First-principles data

- Sb-substituted GaN (P63mc, N-site dopant fraction 1.39%, dopant density 6.1×10²⁰ cm⁻³), periodic array of neutral dopants, at the undoped r2SCAN lattice, no spin-orbit coupling: r²SCAN (remark: not checked against measurements) number of free carriers per dopant in the host's bands 0.00
- subsurface P interstitial in Pd(111), 1.7 P atoms/nm², most stable site 2.15 to 4.3 Å deep: rev-vdW-DF2 vibrational frequency of P in the fixed host (lowest of three modes) 401 cm⁻¹, vibrational frequency of P in the fixed host (middle of three modes) 402 cm⁻¹, vibrational frequency of P in the fixed host (highest of three modes) 451 cm⁻¹
- gaseous InMe2(NHtBu), name: (tert-butylamido)dimethylindium: G0W0@ωB97X-D3(BJ)//ωB97X-D3(BJ) binding energy of occupied level 1 (counted from the highest, with levels of like energy grouped) 8.1 eV
- pristine Ir(111), C atom (bonded to H and 2 C) of intact adsorbed Ir(acac)3, coverage 0.63 per nm²: r2SCAN ΔSCF on r2SCAN+rVV10 geometries (remark: not checked against measurements; a charge-transfer final state, so the main line may lie higher) core-level C 1s binding-energy shift (relative to C bonded to H and 2 C in gaseous Ir(acac)3, after adding the adsorbate-free surface's work function) 0.68 eV, final-state (screening) part of the C 1s shift (relative to C bonded to H and 2 C in gaseous Ir(acac)3, after adding the adsorbate-free surface's work function) -1.34 eV
- gaseous Pt(NH2)2(cod), cod: 1,5-cyclooctadiene: ωB97X-D3(BJ) dipole moment 4.10 D
- α-Al2O3 in R-3c, Fe_i, charge +3, 1 unpaired electron, no free-carrier scattering, 1e20 defects/cm³, averaged over directions: HSE06 (partly with r2SCAN force constants) + T-matrix and Boltzmann transport (remark: the same calculation in r2SCAN missed its lab check on dopants that give free carriers; the defect's scattering is probably a little low; leaves out scattering by the defect's spin or reorientation) lattice thermal conductivity at 300 K (with only the defect's force-constant change, as if it had no mass) 28.1 W/(m K)
- V_O carrying 2 extra H atoms near the HfO2/Si(001) heterointerface, 6.5 Å into the amorphous HfO2 from interface 1, the upper (001) face of Si against HfO2: HSE06 (remark: one site in one model; the passivant doesn't stay bonded at the defect; its depth differs with its charge; this method missed its lab check) isotropic Hf-177 hyperfine coupling of the atom with the most spin (charge state +3) 111.7 MHz
- a-In-Ga-O (cation ratio In:Ga = 1:5), Ga atom (with a share of the trapped electrons; neighbours O at 1.88, 1.92 and 1.97 Å; nearest metal In at 2.64 Å; 1.49 Å from the defect) at an O vacancy (charge 0; the missing O was bonded to 1 In and 2 Ga; nearest metals In at 1.4 Å, Ga at 1.5 Å, Ga at 2.5 Å, In at 3.4 Å and Ga at 3.6 Å): r²SCAN (remark: a learned potential made the glass) gain of s electrons in the atom's sphere (relative to the same atom without the defect) 0.08
- m-HfO2, Sn_Hf–Ti_Hf complex, charge +1, spin 1/2, about C1 symmetry, nucleus: Ti with 7 O at 1.89 to 2.24 Å, part of the defect, 2.06 Å from the atom with the most spin: DD-PBE0 on HSE06 geometries (remark: not checked against measurements) quadrupole coupling eQVzz/h of ⁴⁷Ti 10.2 MHz
- HF adsorbed at 0.5 nm⁻² on fluorinated bixbyite Y2O3(111) bearing 3.1 bridge-bonded F per nm², 1.94 nm² cell: r2SCAN+rVV10 mean Bader charge (added F bonded to 4 Y, with at least one of those over 0.6 Å above it) -0.84 e, mean F-Y bond length (added F bonded to 4 Y, with at least one of those over 0.6 Å above it) 2.324 Å
- amorphous Al2O3 between Mo(110) electrodes with 6.2 more O per nm², Mo atom (bonded to 1 C at 2.18 Å, 1 O at 2.47 Å and 6 Mo at 2.54 to 3.19 Å; bonded to the added C; in the electrode's outer plane) at interstitial C (in the electrode's outer plane) in a stack: r2SCAN ΔSCF (remark: atoms' shifts narrowly missed their lab check; one small model of the interface; the stack has a lower, rebuilt form; includes a wider rearrangement of the stack) core-level Mo 3d5/2 binding energy (from the Fermi level, calibrated to one measured line) 228.03 eV, core-level Mo 3d binding-energy shift (relative to the mean line inside the electrode without the defect) -0.04 eV
- SiH3Cl* → SiH2Cl* + H* on I-precovered, Si-terminated TaSi2(10-12) (6.5 I/nm²), 1.53 nm² cell: optB88-vdW//rev-vdW-DF2 (remark: the same calculation in rev-vdW-DF2 missed its lab check on clean surfaces' barriers; the surface itself rearranges; an adsorbed state may be short-lived; the barrier may be far too high, as the path may not begin at the reactant's lowest pose; the layer rearranges into a higher form than its reference, and a lower one may exist; the search may have missed a lower arrangement of the layer; getting through the layer probably has a higher barrier) activation barrier from the adsorbed reactant 1.27 eV, reverse activation barrier from the separately adsorbed products 0.25 eV
- CoCp2 adsorbed on Ge(100)-(2×1), with one Cl on each dimer atom, coverage 0.78 per nm², intact: r2SCAN+rVV10 (remark: the gap nearly closes, so it's sensitive to the cell and method) net Bader charge on the adsorbate 0.62 e, vacuum level shift on adsorption -2.34 eV, magnitude of the adsorbate's Hirshfeld spin moment 0.32 μB
- tetragonal MoSi2 in I4/mmm, magnesium diffusing by the vacancy mechanism, on Si's site, paired with a vacancy of Si: optB86b-vdW on r2SCAN geometries (remark: not checked against measurements; may not be converged with the cell's size) solute-vacancy binding energy (positive if they attract) -0.17 eV
- electron-attachment-induced PF3 loss from gas-phase Ru(PF3)5 giving Ru(PF3)4⁻: ωB97M-V//ωB97X-D3(BJ) (remark: not checked against measurements) thermochemical threshold energy at 0 K -1.06 eV
- tetragonal Al3Ti in I4/mmm, free-standing [001] nanowire (d = 1.06 nm), D022 structure, 48 atoms per repeat, as Al36Ti12, 300 K, current along the wire: RPBE on rescaled r2SCAN geometries (remark: not checked against measurements; partly reconstructed from the ideal cut; functionals differ widely on its moments) ballistic conductance (Fermi level shifted by -0.2 eV) 3.96 G₀, ballistic conductance (Fermi level shifted by -0.1 eV) 3.92 G₀, ballistic conductance (Fermi level shifted by +0.1 eV) 3.91 G₀, ballistic conductance (Fermi level shifted by +0.2 eV) 3.88 G₀